Calculated properties

According to TM, the (11-20) surface of SrCaPtAl (R3m) (10.8 Å film) (remark: doubtful: it includes the strain energy of another functional's geometry) has a surface formation energy of 0.9 J m-2.

At the r²SCAN level, the (110) facet of Ca$_{4}$ZnO$_{5}$ (I4, #79) (film thickness 10.4 Å) shows a surface formation energy of 1.3 J m-2.

At the HSE06 level, the (0001) facet of MgGa$_{2}$ (P6$_{3}$/mmc, #194) (film thickness 10.2 Å) (remark: doubtful: it includes the strain energy of another functional's geometry) shows a surface formation energy of 1.3 J m-2.

According to r²SCAN, the (100) facet of U$_{2}$Pt$_{2}$In (P4$_{2}$/mnm, #136) (film thickness 14.8 Å) (remark: doubtful: it includes the strain energy of another functional's geometry) has a surface formation energy of 1.7 J m-2.

At the PBEsol level, the (110) facet of Pd$_{3}$In$_{2}$Sb (Cmcm, #63) (film thickness 12.2 Å) shows a surface formation energy of 1.0 J m-2.

At the HISS level, the (100) facet of CaPdAuGa$_{2}$ (P4/nmm, #129) (film thickness 8.4 Å) (remark: doubtful: it includes the strain energy of another functional's geometry) shows a surface formation energy of 1.0 J m-2.

According to r²SCAN, the (110) facet of Ag$_{4}$Cu (P4/mmm, #123) (film thickness 8.1 Å) has a surface formation energy of 1.1 J m-2.

According to r²SCAN, the (11-20) surface of MoSiC2 (R3m) (4.6 Å film) has a surface formation energy of 1.9 J m-2.

According to HSE06, the (010) surface of MgCd2STe2 (Cm) (11.0 Å film) has a surface formation energy of 0.3 J m-2.

According to r²SCAN, the (100) surface of Mg2C3 (C2/m) (9.3 Å film) has a surface formation energy of 1.8 J m-2.

At the PBEsol level, the (10-10) surface of IrAl2 (P-62m) (12.3 Å film) shows a surface formation energy of 2.0 J m-2.

According to r²SCAN, the (100) facet of ordered Ta$_{0.5}$Nb$_{2.5}$W (I4/mmm, #139) (film thickness 9.1 Å) has a surface formation energy of 2.5 J m-2.